Simulation summary

C3IN (P21/m, monoclinic) (using the C3BrN cell parameters) was studied in SCAN+rVV10, where its CBM effective mass equals 0.72 mₑ. Within r2SCAN meta-GGA, Pb5SnS3Te3 (P3m1) (+2.4% uniaxial strain along [0001]) is found to have a CBM effective mass of 0.19 mₑ. Within r²SCAN+D3(BJ), Hf2Zr2S5Se3 (Pm, monoclinic) is found to have a CBM effective mass of 0.49 mₑ. Within DFT (PBEsol), Y2S2Se (Immm, orthorhombic) (using the Bi2S2Se cell parameters) is found to have a CBM effective mass of 0.46 mₑ. Within r2SCAN meta-GGA, LaScOSe2 (P4/nmm, tetragonal) (using the LaInOSe2 cell parameters) is found to have a CBM effective mass of 0.52 mₑ. Within mBJ, Hf2ZrSiO8 (Cmm2) (on the lattice of Hf2TiSiO8) is found to have a CBM effective mass of 1.20 mₑ. Within r2SCAN meta-GGA, 21R-silicon carbide (shear strain of +2.25% between the [1-100] and [11-20] directions) is found to have a CBM effective mass of 0.48 mₑ. As measured, unstrained SiC (α, wurtzite, P63mc) has an electron mass of 0.6 m_e. Within MS-B86bl, LaHBrI (P-3m1, trigonal) is found to have a CBM effective mass of 1.62 mₑ. In2Al5As6P (R3m, rhombohedral) was studied in SCAN+rVV10, where its CBM effective mass equals 0.34 mₑ. HfSn4Se10 (P-3m1) was studied in rev-vdW-DF2, where its CBM effective mass equals 0.39 mₑ. Within r2SCAN meta-GGA, Mg3PbSe2Te2 (Fmm2, orthorhombic) is found to have a CBM effective mass of 0.55 mₑ. Within DFT (PBEsol), Ba2SrZr2SnO9 (P-3m1, trigonal) is found to have a CBM effective mass of 0.76 mₑ. Within GLLB-SC, BaPb2Te2Se (Immm, orthorhombic) is found to have a CBM effective mass of 0.23 mₑ. Within rVV10, C5H13Cl3N2Zn (P21) is found to have a CBM effective mass of 1.15 mₑ. Within optPBE-vdW, In2Al4As3P3 (P3m1) (-1.5% biaxial strain in the (0001) plane) is found to have a CBM effective mass of 0.33 mₑ. Within DFT-LDA, Tl3SeO4F (I4/mcm) (remark: doubtful) is found to have a CBM effective mass of 0.52 mₑ.